First-principles data

monoclinic ordered Sc0.5In0.25Al0.25N (space group Pm) | PBEsol | calculated band gap 1.82 eV
tetragonal AgYSn2 (space group P4/mmm) | PET-MAD-S 1.6 (machine-learned potential) | volume per atom 23.4 Å³ per atom
cubic MgS (space group F-43m) | HSE06+BSE | real part of the complex refractive index at 589 nm with excitonic effects 2.268 [expt.: MgS (halite structure, Fm-3m): refractive index 2.27 (at 589 nm)]
cubic Ag3PS4 (space group P-43m), +1.5% biaxial (111) strain at constant perpendicular cell length | r²SCAN | E_strain 3.665 meV per atom | direction-averaged in-plane stress σip (positive for tension) 1.726 GPa
rhombohedral CdGa4P4Se (space group R3m), uniaxial strain ε = -0.5% along [0001] | r²SCAN | a 3.910 Å | unit-cell parameter c 48.91 Å | theoretical density 4.572 g/cm3 | mean nearest-neighbour distance 2.386 Å | smallest first-neighbour distance of phosphorus 2.368 Å | maximum first-shell P–neighbour separation r_max 2.485 Å
rhombohedral KGdTe2 (space group R-3m), uniaxial [0001] strain of +1.6%, laterally clamped | r²SCAN | net spin moment 1.75 Bohr magnetons per atom
rhombohedral NaAgF6 (space group R-3) | PBEsol (remark: doubtful: two programs disagree under PBEsol) | volume per atom 14.6 Å³ per atom
orthorhombic Sc2AlN3 (space group Immm), P = 5 GPa | evGW@r2SCAN | calculated band gap 1.88 eV